Calculated properties

## the aqueous equilibrium [Sn(C2H4NO2)(OH)3(H2O)] + C2H5NO2 ⇌ [Sn(C2H4NO2)2(OH)2] + 2 H2O, ligand, in any protonation state: glycinate
DLPNO-CCSD(T)/CBS//B3LYP-D4 plus ωB97M-V/SMD solvation with no outer waters results
remark: not checked against measurements, and ωB97M-V/SMD's mean absolute error on binding constants is 9.3 log units
base-10 logarithm of the equilibrium constant at 25 °C: 7.4

## aqueous-phase ligand exchange between [Pt(OH)₄(H₂O)₂] and C₃H₄N₂ yielding [Pt(C₃H₄N₂)(OH)₄(H₂O)] + H₂O, ligand, in any protonation state: imidazole
PBE0-D3(BJ)/SMD//B3LYP-D4 with no outer waters results
remark: not checked against measurements, and ωB97M-V/SMD's mean absolute error on binding constants is 9.3 log units
base-10 logarithm of the equilibrium constant at 25 °C: 12.1

## aqueous-phase ligand exchange between [TaO(OH)₃(H₂O)₂] and C₅H₉NO₂ yielding [Ta(C₅H₉NO₂)(OH)₅] + H₂O, ligand, in any protonation state: L-prolinate
r²SCAN-D4/SMD//B3LYP-D4 with no outer waters results
remark: not checked against measurements, and ωB97M-V/SMD's mean absolute error on binding constants is 9.3 log units
base-10 logarithm of the equilibrium constant at 25 °C: 3.4

## solution-phase exchange [VO₂(OH)₂]⁻ + C₆H₆O₂ ⇄ [VO(C₆H₄O₂)(OH)₂]⁻ + H₂O (solvent: water), ligand, in any protonation state: catecholate
r²SCAN-D4/SMD//B3LYP-D4 with 12 explicit outer waters results
remark: not checked against measurements, and ωB97M-V/SMD's mean absolute error on binding constants is 2.5 log units
base-10 logarithm of the equilibrium constant at 25 °C: 1.0

## aqueous-phase complexation reaction Sn(OH)₄(H₂O)₂ + C₁₀H₁₆N₂O₈ ⇌ Sn(C₁₀H₁₂N₂O₈)(H₂O)₂ + 4 H₂O, ligand, in any protonation state: ethylenediaminetetraacetate
ωB97M-V/SMD//B3LYP-D4 with no outer waters results
remark: not checked against measurements, and ωB97M-V/SMD's mean absolute error on binding constants is 9.3 log units
base-10 logarithm of the equilibrium constant at 25 °C: 24.3
ΔG°_rxn(25 °C): -138.6 kJ mol⁻¹

## the aqueous equilibrium [Hf(OH)4(H2O)2] + C5H9NO2 ⇌ [Hf(C5H9NO2)(OH)4(H2O)] + H2O, ligand, in any protonation state: L-prolinate
PBE0-D3(BJ)/SMD//B3LYP-D4 with no outer waters results
remark: not checked against measurements, and ωB97M-V/SMD's mean absolute error on binding constants is 9.3 log units
base-10 logarithm of the equilibrium constant at 25 °C: 3.1